V_O + 2H defect close to the β-Ga2O3(-201)/amorphous SiO2 interface, 1.0 Å from interface 1 on the β-Ga2O3 side by HISS (remark: one site in one model; a metastable level in HSE06; the passivant doesn't stay bonded at the defect; includes a wider rearrangement of the stack; its depth differs with its charge; the same calculation in HSE06 missed its lab check) -> thermodynamic transition level ε(+3/+2) relative to the β-Ga2O3 VBM 1.69 eV